Calculated properties

[r²SCAN, with the LDA for the positron] Ba7CuAl17Se32 (P1, #1): bulk positron lifetime = 290 ps
[r²SCAN, with the LDA for the positron] YbCu2 (Fd-3m, #227): bulk positron lifetime = 131 ps
[r²SCAN, with the LDA for the positron] calcite-type vanadium borate (R-3c, #167): bulk positron lifetime = 136 ps
[r²SCAN, with the LDA for the positron] Ba13Au14Bi14 (P-3, #147): bulk positron lifetime = 340 ps
[r²SCAN, with the LDA for the positron] Ag7AuF4 (P3m1, #156): bulk positron lifetime = 137 ps